First-principles data

When an O atom (bonded to 2 Ga and 1 Zn; 2.52 Å from the defect) at interstitial H (charge -1; as H on metal; nearest metals Zn at 1.6 Å, Zn at 1.7 Å, Ga at 3.2 Å, Ga at 3.2 Å and Ga at 3.5 Å) in amorphous gallium zinc oxide with an atomic Ga:Zn ratio of 1:1 is calculated with HSE06 on r2SCAN geometries (remark: such values missed their lab check; a learned potential made the glass; usually not the lowest form at this charge; includes a lasting rearrangement of the glass), the quadrupole coupling C_Q of ¹⁷O is -3.98 MHz.
We ran HSE06 on r2SCAN geometries on an O atom (bonded to 3 In at 2.06 to 2.13 Å) in amorphous mixed oxide of indium, gallium and zinc in the atomic proportions 3:2:1 (quenched sample no. 6, free of defects) (remark: such values missed their lab check; a learned potential made the glass) and found that its quadrupole coupling C_Q of ¹⁷O is 5.75 MHz.
We ran HSE06 on r2SCAN geometries on an O atom (bonded to 3 Ga at 1.84 to 1.98 Å) in amorphous gallium zinc oxide with an atomic Ga:Zn ratio of 5:1 (quenched sample no. 4, free of defects) (remark: such values missed their lab check; a learned potential made the glass) and found that its quadrupole coupling C_Q of ¹⁷O is 5.60 MHz.
When an O atom (bonded to 3 In and 1 Zn; 3.10 Å from the defect) at an O vacancy (charge +2; the missing O was bonded to 2 In and 1 Zn; nearest metals Zn at 1.9 Å, In at 2.2 Å, In at 2.3 Å, In at 3.2 Å and In at 3.5 Å) in amorphous mixed oxide of indium, gallium and zinc in the atomic proportions 10:1:1 is calculated with LAK on r2SCAN geometries (remark: such values missed their lab check; a learned potential made the glass), the quadrupole coupling C_Q of ¹⁷O is 2.65 MHz.
We ran HSE06 on r2SCAN geometries on an O atom (bonded to 2 In and 1 Zn; 3.42 Å from the defect) at interstitial H (charge -1; as a hydroxyl; nearest metals Zn at 2.2 Å, In at 2.3 Å, In at 2.4 Å, In at 2.6 Å and Zn at 2.7 Å) in amorphous indium zinc oxide with an atomic In:Zn ratio of 2:1 (remark: such values missed their lab check; a learned potential made the glass; it may ionize in a larger cell; metals trap two of the electrons, and in HSE06 such forms are almost never as stable as charge +1; includes a lasting rearrangement of the glass) and found that its quadrupole coupling C_Q of ¹⁷O is 4.52 MHz.
We ran HSE06 on r2SCAN geometries on an O atom (bonded to 1 In and 2 Ga; 2.66 Å from the defect) at an O vacancy (charge 0; the missing O was bonded to 3 Ga; nearest metals Ga at 1.5 Å, Ga at 1.7 Å, Ga at 1.9 Å, Ga at 3.6 Å and Ga at 3.6 Å) in amorphous indium gallium oxide with an atomic In:Ga ratio of 1:5 (remark: such values missed their lab check; a learned potential made the glass) and found that its quadrupole coupling C_Q of ¹⁷O is -6.11 MHz.
We ran r2SCAN on an O atom (bonded to 4 In at 2.12 to 2.22 Å) in amorphous indium zinc oxide with an atomic In:Zn ratio of 1:1 (quenched sample no. 6, free of defects) (remark: such values missed their lab check; a learned potential made the glass) and found that its quadrupole coupling C_Q of ¹⁷O is -1.88 MHz and its field-gradient asymmetry η is 0.43.
We ran r2SCAN on an O atom (bonded to 3 Ga at 1.83 to 2.04 Å) in amorphous In-Ga oxide (In:Ga = 1:2) (defect-free, quenched sample 8) (remark: such values missed their lab check; a learned potential made the glass) and found that its quadrupole coupling C_Q of ¹⁷O is 4.82 MHz and its field-gradient asymmetry η is 0.26.
When an O atom (bonded to 1 In and 3 Zn; 3.03 Å from the defect) at an O vacancy with one H 3.6 Å away (charge -1; as H on metal; the missing O was bonded to 2 In and 1 Zn; the metals nearest to the vacant site are Zn at 1.4 Å, Ga at 1.5 Å, In at 2.4 Å, Zn at 2.9 Å and Zn at 3.5 Å) in a-InGaZnO4 model prepared by cooling at 3 K/ps is calculated with HSE06 on r2SCAN geometries (remark: such values missed their lab check; a learned potential made the glass; metals trap two of the electrons, and in HSE06 such forms are almost never as stable as charge +1), the quadrupole coupling C_Q of ¹⁷O is -2.71 MHz.
We ran r2SCAN on an O atom (bonded to 1 In and 3 Zn; 3.32 Å from the defect) at an O vacancy holding two H (charge +2; as one H on metal and a hydroxyl; the missing O was bonded to 2 In and 2 Zn; nearest metals Zn at 1.9 Å, In at 2.4 Å, Zn at 2.7 Å, In at 2.7 Å and Zn at 3.1 Å) in amorphous indium zinc oxide with an atomic In:Zn ratio of 1:2 (remark: such values missed their lab check; a learned potential made the glass) and found that its quadrupole coupling C_Q of ¹⁷O is -2.52 MHz and its field-gradient asymmetry η is 0.73.
We ran r2SCAN on an O atom (bonded to 3 In and 1 Ga; 3.16 Å from the defect) at an O vacancy (charge +2; the missing O was bonded to 2 In and 1 Ga; nearest metals In at 2.3 Å, In at 2.4 Å, Ga at 3.3 Å, In at 3.4 Å and In at 3.6 Å) in amorphous indium gallium oxide with an atomic In:Ga ratio of 1:1 (remark: such values missed their lab check; a learned potential made the glass) and found that its quadrupole coupling C_Q of ¹⁷O is 1.27 MHz and its field-gradient asymmetry η is 0.89.
When an O atom (bonded to 2 In and 1 Zn; 3.68 Å from the defect) at an O vacancy (charge 0; the missing O was bonded to 4 In; nearest metals In at 1.9 Å, In at 2.3 Å, In at 2.5 Å, In at 2.7 Å and Zn at 3.1 Å) in amorphous indium zinc oxide with an atomic In:Zn ratio of 5:1 is calculated with r2SCAN (remark: such values missed their lab check; a learned potential made the glass; it may ionize in a larger cell), the quadrupole coupling C_Q of ¹⁷O is 5.05 MHz and the field-gradient asymmetry η is 0.65.
We ran HSE06 on r2SCAN geometries on an O atom (bonded to 2 Ga and 1 Zn; 2.65 Å from the defect) at interstitial H (charge -1; as a hydroxyl; nearest metals Zn at 2.2 Å, Zn at 2.5 Å, Ga at 2.5 Å, Ga at 2.7 Å and Ga at 2.7 Å) in amorphous gallium zinc oxide with an atomic Ga:Zn ratio of 2:1 (remark: such values missed their lab check; a learned potential made the glass; the structure isn't a minimum in HSE06; metals trap two of the electrons; includes a lasting rearrangement of the glass) and found that its quadrupole coupling C_Q of ¹⁷O is 4.58 MHz.
We ran r2SCAN on an O atom (bonded to 1 Ga and 3 Zn at 1.91 to 2.04 Å) in amorphous gallium zinc oxide with an atomic Ga:Zn ratio of 1:2 (quenched sample no. 5, free of defects) (remark: such values missed their lab check; a learned potential made the glass) and found that its quadrupole coupling C_Q of ¹⁷O is -1.84 MHz and its field-gradient asymmetry η is 0.81.
We ran HSE06 on r2SCAN geometries on an O atom (bonded to 3 In; 2.94 Å from the defect) at an O vacancy with one H 3.4 Å away (charge -1; as H on metal; the missing O was bonded to 1 In, 1 Ga and 2 Zn; the metals nearest to the vacant site are In at 1.4 Å, In at 2.1 Å, In at 2.1 Å, Zn at 3.0 Å and Ga at 3.4 Å) in amorphous In-Ga-Zn oxide (In:Ga:Zn = 4:2:3) (remark: such values missed their lab check; a learned potential made the glass; metals trap two of the electrons, and in HSE06 such forms are almost never as stable as charge +1) and found that its quadrupole coupling C_Q of ¹⁷O is 4.80 MHz.
We ran r2SCAN on an O atom (bonded to 1 In and 2 Ga; 2.42 Å from the defect) at interstitial H (charge -1; as H on metal; nearest metals Ga at 1.7 Å, Ga at 1.8 Å, Ga at 2.7 Å, Ga at 2.9 Å and Zn at 3.2 Å) in amorphous mixed oxide of indium, gallium and zinc in the atomic proportions 1:4:1 (remark: such values missed their lab check; a learned potential made the glass; usually not the lowest form at this charge) and found that its quadrupole coupling C_Q of ¹⁷O is 3.84 MHz and its field-gradient asymmetry η is 0.41.
We ran LAK on r2SCAN geometries on an O atom (bonded to 3 In; to 3 In and 1 Ga without the defect; 3.76 Å from the defect) at an O vacancy (charge +2; the missing O was bonded to 3 In and 1 Ga; nearest metals In at 2.2 Å, In at 2.3 Å, Ga at 2.4 Å, In at 2.5 Å and In at 3.3 Å) in amorphous mixed oxide of indium, gallium and zinc in the atomic proportions 2:1:1 (remark: such values missed their lab check; a learned potential made the glass) and found that its quadrupole coupling C_Q of ¹⁷O is 4.89 MHz.
We ran r2SCAN on an O atom (neighbours Ga at 1.88 Å (which has 5 O), In at 2.07 Å (5 O), In at 2.22 Å (6 O); 3.53 Å from the defect) at an O vacancy (charge +2; the missing O was bonded to 2 In and 1 Ga; nearest metals Ga at 2.6 Å, In at 2.6 Å, In at 2.8 Å, In at 3.2 Å and In at 3.4 Å) in amorphous indium gallium oxide with an atomic In:Ga ratio of 2:1 (remark: such values missed their lab check; a learned potential made the glass; includes a lasting rearrangement of the glass) and found that its quadrupole coupling C_Q of ¹⁷O is 4.76 MHz and its field-gradient asymmetry η is 0.51.
We ran HSE06 on r2SCAN geometries on an O atom (bonded to 2 In and 2 Ga at 1.82 to 2.38 Å) in amorphous In-Ga oxide (In:Ga = 3:1) (defect-free, quenched sample 8) (remark: such values missed their lab check; a learned potential made the glass) and found that its quadrupole coupling C_Q of ¹⁷O is 3.72 MHz.
We ran r2SCAN on an O atom (neighbours Zn at 1.96 Å (which has 4 O), Ga at 1.97 Å (5 O), Ga at 1.97 Å (5 O); 2.56 Å from the defect) at an O vacancy holding one H (charge +1; as H on metal; the missing O was bonded to 1 In and 2 Zn; nearest metals Zn at 1.9 Å, In at 1.9 Å, Zn at 1.9 Å, Ga at 3.5 Å and Ga at 3.7 Å) in amorphous mixed oxide of indium, gallium and zinc in the atomic proportions 1:2:1 (remark: such values missed their lab check; a learned potential made the glass; includes a lasting rearrangement of the glass) and found that its quadrupole coupling C_Q of ¹⁷O is 5.34 MHz and its field-gradient asymmetry η is 0.42.
When an O atom (bonded to 2 In and 1 Zn; 3.04 Å from the defect) at an O vacancy (charge +2; the missing O was bonded to 2 In, 1 Ga and 1 Zn; nearest metals In at 1.9 Å, Ga at 2.0 Å, In at 2.6 Å, In at 2.9 Å and Zn at 3.2 Å) in amorphous mixed oxide of indium, gallium and zinc in the atomic proportions 3:1:2 is calculated with HSE06 on r2SCAN geometries (remark: such values missed their lab check; a learned potential made the glass; includes a lasting rearrangement of the glass), the quadrupole coupling C_Q of ¹⁷O is 4.48 MHz.
When an O atom (bonded to 2 Ga and 1 Zn; 2.81 Å from the defect) at interstitial H (charge +1; as a hydroxyl; nearest metals Zn at 2.4 Å, In at 2.5 Å, Zn at 2.6 Å, Ga at 2.8 Å and Zn at 3.5 Å) in amorphous mixed oxide of indium, gallium and zinc in the atomic proportions 1:3:2 is calculated with r2SCAN (remark: such values missed their lab check; a learned potential made the glass), the quadrupole coupling C_Q of ¹⁷O is 5.50 MHz and the field-gradient asymmetry η is 0.05.
We ran r2SCAN on an O atom (bonded to 3 In and 1 Zn; 2.87 Å from the defect) at interstitial H (charge +1; as a hydroxyl; nearest metals Zn at 2.3 Å, In at 2.6 Å, In at 2.6 Å, In at 2.6 Å and In at 3.0 Å) in amorphous mixed oxide of indium, gallium and zinc in the atomic proportions 3:1:1 (remark: such values missed their lab check; a learned potential made the glass; the structure isn't a minimum in HSE06; includes a lasting rearrangement of the glass) and found that its quadrupole coupling C_Q of ¹⁷O is 1.30 MHz and its field-gradient asymmetry η is 0.39.
We ran LAK on r2SCAN geometries on an O atom (bonded to 2 In and 1 Ga; 3.39 Å from the defect) at interstitial H (charge +1; as a hydroxyl; nearest metals Zn at 2.3 Å, Ga at 2.6 Å, Ga at 2.7 Å, In at 2.9 Å and Zn at 2.9 Å) in amorphous mixed oxide of indium, gallium and zinc in the atomic proportions 1:1:4 (remark: such values missed their lab check; a learned potential made the glass) and found that its quadrupole coupling C_Q of ¹⁷O is 3.99 MHz.
We ran LAK on r2SCAN geometries on an O atom (bonded to 4 Ga; to 3 Ga without the defect; 3.01 Å from the defect) at interstitial H (charge +1; as a hydroxyl; nearest metals Ga at 2.4 Å, Ga at 2.5 Å, Ga at 2.8 Å, Ga at 3.0 Å and Ga at 3.1 Å) in Ga2O3 (amorphous) (remark: such values missed their lab check; a learned potential made the glass; includes a lasting rearrangement of the glass) and found that its quadrupole coupling C_Q of ¹⁷O is -4.16 MHz.
We ran HSE06 on r2SCAN geometries on an O atom (bonded to 1 In, 1 Ga and 1 Zn at 1.80 to 2.12 Å) in amorphous In-Ga-Zn oxide (In:Ga:Zn = 1:1:2) (defect-free, quenched sample 7) (remark: such values missed their lab check; a learned potential made the glass) and found that its quadrupole coupling C_Q of ¹⁷O is 5.34 MHz.
We ran r2SCAN on an O atom (bonded to 2 In and 1 Ga; 3.89 Å from the defect) at an O vacancy (charge +2; the missing O was bonded to 4 In; nearest metals In at 2.0 Å, In at 2.3 Å, In at 2.3 Å, In at 2.4 Å and Ga at 3.8 Å) in amorphous In-Ga-Zn oxide (In:Ga:Zn = 2:3:1) (remark: such values missed their lab check; a learned potential made the glass; includes a lasting rearrangement of the glass) and found that its quadrupole coupling C_Q of ¹⁷O is 5.05 MHz and its field-gradient asymmetry η is 0.20.
When an O atom (bonded to 1 In and 2 Zn; 3.74 Å from the defect) at an O vacancy with one H 3.6 Å away (charge -1; as H on metal; the missing O was bonded to 1 In, 2 Ga and 1 Zn; the metals nearest to the vacant site are Ga at 1.3 Å, In at 1.7 Å, Zn at 2.7 Å, Ga at 3.1 Å and Zn at 3.3 Å) in amorphous In-Ga-Zn oxide (In:Ga:Zn = 2:1:3) is calculated with HSE06 on r2SCAN geometries (remark: such values missed their lab check; a learned potential made the glass; metals trap two of the electrons, and in HSE06 such forms are almost never as stable as charge +1), the quadrupole coupling C_Q of ¹⁷O is 4.88 MHz.
When an O atom (bonded to 2 In and 2 Zn; 3.34 Å from the defect) at an O vacancy with one H 3.0 Å away (charge -1; as H on metal; the missing O was bonded to 1 Ga and 2 Zn; the metals nearest to the vacant site are Ga at 1.6 Å, Zn at 1.7 Å, Zn at 2.0 Å, Zn at 3.0 Å and Zn at 3.2 Å) in amorphous In-Ga-Zn oxide (In:Ga:Zn = 5:1:3) is calculated with HSE06 on r2SCAN geometries (remark: such values missed their lab check; a learned potential made the glass; it may ionize in a larger cell; metals trap two of the electrons, and in HSE06 such forms are almost never as stable as charge +1; the sign means little, as η is near 1), the quadrupole coupling C_Q of ¹⁷O is 1.69 MHz.
We ran r2SCAN on an O atom (bonded to 1 Ga and 2 Zn; 3.28 Å from the defect) at interstitial H (charge -1; as H on metal; nearest metals Zn at 1.7 Å, Ga at 1.9 Å, Zn at 2.1 Å, Ga at 2.4 Å and Zn at 2.9 Å) in amorphous mixed oxide of indium, gallium and zinc in the atomic proportions 1:3:6 (remark: such values missed their lab check; a learned potential made the glass; usually not the lowest form at this charge) and found that its quadrupole coupling C_Q of ¹⁷O is 3.94 MHz and its field-gradient asymmetry η is 0.52.
We ran HSE06 on r2SCAN geometries on an O atom (bonded to 2 In, 1 Ga and 1 Zn; 3.95 Å from the defect) at an O vacancy (charge +2; the missing O was bonded to 2 In and 1 Zn; nearest metals In at 1.7 Å, In at 2.4 Å, Zn at 2.8 Å, Ga at 3.1 Å and Zn at 3.5 Å) in amorphous mixed oxide of indium, gallium and zinc in the atomic proportions 2:1:2 (remark: such values missed their lab check; a learned potential made the glass) and found that its quadrupole coupling C_Q of ¹⁷O is 3.40 MHz.
When an O atom (bonded to 2 In and 1 Ga; 3.57 Å from the defect) at an O vacancy (charge +2; the missing O was bonded to 2 In, 1 Ga and 1 Zn; nearest metals Zn at 2.2 Å, Ga at 2.3 Å, In at 2.5 Å, In at 2.5 Å and Ga at 3.2 Å) in amorphous mixed oxide of indium, gallium and zinc in the atomic proportions 4:1:1 is calculated with HSE06 on r2SCAN geometries (remark: such values missed their lab check; a learned potential made the glass; includes a lasting rearrangement of the glass), the quadrupole coupling C_Q of ¹⁷O is 5.56 MHz.